First-principles data

| Crystal | System | Functional | Remark | O K-edge absorption cross section at the 1st of 4 peaks [Mb] | Cross section at the 2nd of 4 maxima in the O K-edge NEXAFS [Mb] | Absolute height of the 3rd of 4 oxygen K-edge absorption peaks [Mb] | Oxygen K-edge X-ray absorption cross section at peak 4 of 4 [Mb] |
|---|---|---|---|---|---|---|---|
| non-crystalline In–Ga–Zn oxide with [In]:[Ga]:[Zn] = 5:1:3 | O atom (neighbours In at 2.13 Å (which has 6 O), In at 2.25 Å (5 O), In at 2.28 Å (6 O), In at 2.30 Å (6 O)), quenched sample no. 2, free of defects, convolved with a 1 eV broadening function, energies calibrated on the observed peak of ZnO | r2SCAN with a full core hole | not checked against measurements; a learned potential made the glass | 1.06 | 0.83 | 0.79 | 0.45 |